Computed values

orthorhombic K3CoO4 in Pmmm, no. 47; r2SCAN+U; density 2.48 g/cm³; energy above competing phases 226 meV/atom
rhombohedral Rb3Sb7 in R3, no. 146; r2SCAN+rVV10; formation energy -0.25 eV per atom